First-principles data

crystal	symmetry	functional	result
Tl6MnBr8	Fm-3m	r2SCAN+U+rVV10	Tl 6s orbital occupancy per atom 1.9; VBM-referenced center of mass of the occupied Tl 6s partial DOS -3.76 eV; Tl 6p orbital occupancy per atom 0.8; Mn 3d orbital occupancy per atom 5.2; VBM-referenced center of mass of the occupied Mn 3d partial DOS -3.49 eV; Br 4p orbital occupancy per atom 5.4
Au2AgIn	Fm-3m	r2SCAN	Au 5d orbital occupancy per atom 9.7; normalized first moment of the occupied Au 5d projected density of states about E_F -4.77 eV; Ag 4d orbital occupancy per atom 9.8; normalized first moment of the occupied Ag 4d projected density of states about E_F -4.81 eV; In 5s orbital occupancy per atom 1.4; normalized first moment of the occupied In 5s projected density of states about E_F -6.24 eV